Computed values

compound, space group, case, theory, remark, heat of solution of bulk bismuth at the Ni-rich limit [eV], heat of solution of bulk bismuth at the Al-rich limit [eV]
Ni2Al3, No. 164, "Bi_Ni center, rich limits set by the pure elements or spontaneous vacancies, ignoring other compounds", r2SCAN, not checked against measurements, 4.76, 3.16